Hf12O23 (space group P1), (10-1) surface by r²SCAN (remark: may be polar) → surface energy γ 1.56 J/m²
trigonal Ca2Nd2Mn2O9 (space group P321, no. 150) by HSE06 (remark: 4f levels left out) → computed direct band gap 4.18 eV
tetragonal ThPd5Ga2 (space group I4/mmm, no. 139) by r²SCAN → formation energy from the elements -0.78 eV atom⁻¹
orthorhombic FeGaB (space group Pmma, no. 51) by r²SCAN → magnetization M 0.00 μ_B/atom
orthorhombic Sc2SbSe (space group Pmmn, no. 59) by r²SCAN → formation energy from the elements -1.46 eV atom⁻¹
CaPb2Sb2 (space group R-3m) by r²SCAN → mass per unit volume 6.88 g cm⁻³, signed distance to the hull of all other phases (positive above) -51 meV atom⁻¹, cohesive energy (E_coh) 3.07 eV atom⁻¹, DOS(EF) 0.04 per eV per atom
tetragonal Al2TeO6 (space group P42/mnm, no. 136), Sb replacing Te (Sb_Te) by the study of a defect (r2SCAN+rVV10, against HSE06's band edges, with one trapped carrier's self-interaction removed) → defect formation energy for a midgap Fermi level, minimized over the allowed atomic chemical potentials 0.21 eV
rhombohedral Sr4Al2Sb2Se3 (space group R-3m, no. 166) by HSE06 → computed direct band gap 1.68 eV, computed band gap including spin-orbit coupling 1.09 eV
tetragonal CuAlO2 (space group P41212, no. 92) by HSE06 → magnetization M 0.00 μ_B/atom
orthorhombic MgNb2Se4 (space group Pbcn, no. 60) by HSE06 → computed energy gap 0.69 eV
tetragonal Pb26CrSe27 (space group I4/mmm, no. 139) by r²SCAN → shear elastic modulus 28 GPa, Young's modulus 71 GPa
hexagonal Ti2GeN (space group P63/mmc, no. 194) by r²SCAN → bulk modulus B0 180 GPa
trigonal Ag2Hg2In (space group P-3m1, no. 164) by r²SCAN → magnetization M 0.00 μ_B/atom
tetragonal La3Si6N11(110) slab (space group P4bm, no. 100) by r²SCAN → surface energy γ 2.14 J/m²
Cs2InAlTe4 (space group C2) by HSE06 → computed direct band gap 2.74 eV
orthorhombic WIr8Tl(100) slab (space group Cmmm, no. 65) by r²SCAN → surface energy γ 2.68 J/m²
monoclinic GaAlIr2Te8 (space group P2/m, no. 10) by r2SCAN+D4 → shear elastic modulus 27 GPa, Young's modulus 70 GPa
W3Mo2O15 (space group P21/m) by r2SCAN+rVV10 → mass per unit volume 6.65 g cm⁻³, signed distance to the hull of all other phases (positive above) 54 meV atom⁻¹, cohesive energy (E_coh) 6.18 eV atom⁻¹
tetragonal Gd3Lu4ScH8O8 (space group P-4, no. 81) by HSE06 → computed direct band gap 4.47 eV, computed band gap including spin-orbit coupling 4.17 eV
orthorhombic YNiSn (space group Pnma, no. 62) by r²SCAN → bulk modulus B0 97 GPa
monoclinic Ba7BiCu4Ir4O24 (space group Pc, no. 7) by r2SCAN+U → mass per unit volume 8.02 g cm⁻³, signed distance to the hull of all other phases (positive above) 26 meV atom⁻¹, DOS(EF) 0.05 per eV per atom
cubic MnNb3O4 (space group Pm-3n, no. 223) by r²SCAN → formation energy from the elements -2.09 eV atom⁻¹
monoclinic Na3ScIr2Te6 (space group C2/m, no. 12) by HSE06 → computed direct band gap 1.44 eV, computed band gap including spin-orbit coupling 0.95 eV
Hf4P2N3 (space group R-3m) by r²SCAN → bulk modulus B0 199 GPa